DFT results

At the r²SCAN level, an O atom (bonded to 3 In; 3.54 Å from the defect) at an O vacancy holding one H (charge +1; as H on metal; the missing O was bonded to 1 In and 2 Zn; nearest metals Zn at 1.8 Å, In at 2.2 Å, Zn at 2.9 Å, Ga at 3.1 Å and Ga at 3.2 Å) in amorphous InGaZnO$_4$ with a low mass density of 5.24 g cm⁻³ (remark: not checked against measurements; a learned potential made the glass; without the cell's charged background, about 0.2 eV higher per unit of positive charge; with the core hole its sign may differ) shows a ΔE$_B$(O 1s, initial state) with respect to the pristine-film O average of -0.45 eV and an initial-state O 1s core-level binding energy shift relative to the same atom in the defect-free structure of 0.04 eV.